Calculated properties

crystal & symmetry & system & functional & remark & result \\
\hline
ordered MoS$_{0.5}$Se$_{1.5}$ & Pmm2 & iron dopant on a molybdenum site (site 3 of 4), substitution level 1/8 & r2SCAN+rVV10 & - & calculated energy gap between occupied and unoccupied states 0.000 eV \\
Ra2PdO3 & Immm & neutral O vacancy (next to 2 Pd), 30-atom cell & hybrid DFT (HSE06) & - & calculated energy gap between occupied and unoccupied states 0.918 eV \\
Cu$_2$Ga$_2$S$_3$Te & C2 & antimony dopant on a sulfur site (site 1 of 2), substitution level 1/12 & PBEsol+D3(BJ) & - & calculated energy gap between occupied and unoccupied states 0.000 eV \\
Sr$_2$As & I4/mmm & neutral missing strontium atom (8-fold site), 30-atom simulation cell & hybrid DFT (HSE06) & doubtful: the moment doesn't fit the electron count, so bands are partly filled on this k-mesh & calculated energy gap between occupied and unoccupied states 0.000 eV; M$_{tot}$ per cell 1.5 μ_B; maximum site-projected spin moment 0.054 μ_B \\
In$_6$P$_3$As$_2$Sb & P1 & neutral antimony antisite on the phosphorus site (site 3 of 3), 36-atom simulation cell & DFT (PBEsol) & - & calculated energy gap between occupied and unoccupied states 0.000 eV \\
In$_4$GaBAs$_6$ & P1 & aluminum dopant on a boron site, substitution level 1/4 & DFT (LDA) & - & calculated energy gap between occupied and unoccupied states 0.044 eV \\
CdHgSeTe & P$\bar{4}$m2 & zinc dopant on a cadmium site, substitution level 1/8 & GAM & - & calculated energy gap between occupied and unoccupied states 0.000 eV \\
SnSi7C8 & Fmm2 & In substituting for Si (site 1 of 3), 1 in 14 & hybrid DFT (HSE06) & - & calculated energy gap between occupied and unoccupied states 0.000 eV \\
Mo$_3$S$_3$Se$_2$Te & P3m1 & antimony dopant on a tellurium site, substitution level 1/4 & r2SCAN+D3(BJ) & - & calculated energy gap between occupied and unoccupied states 0.000 eV \\
KAg2SbSe4 & I-42m & neutral K vacancy, 32-atom cell & DFT (PBEsol) & doubtful: a missing or small moment may come from starting with too little spin, or none & calculated energy gap between occupied and unoccupied states 0.000 eV \\
Y$_2$CS & R$\bar{3}$m & neutral missing carbon atom, 28-atom simulation cell & hybrid DFT (HSE06) & - & calculated energy gap between occupied and unoccupied states 0.000 eV \\
Cu2ZnSnS4 & Pmn21 & V substituting for Sn, 1 in 4 & r2SCAN+D3(BJ)-ATM & - & calculated energy gap between occupied and unoccupied states 0.287 eV \\
La$_2$Ni$_2$O$_5$ & C2/c & - & EV93 & doubtful: the moment doesn't fit the electron count, so bands are partly filled on this k-mesh & calculated energy gap between occupied and unoccupied states 0.000 eV \\
Mn2Sn3O8 & C2/m & - & DFT (LDA) & - & calculated energy gap between occupied and unoccupied states 0.000 eV \\
Cd$_2$HgZnTe$_4$ & Amm2 & - & DFT (LDA) & - & calculated energy gap between occupied and unoccupied states 0.198 eV \\
In4BiTe2 & I41/amd & Cl substituting for Te, 1 in 8 & DFT (PBEsol) & - & calculated energy gap between occupied and unoccupied states 0.000 eV \\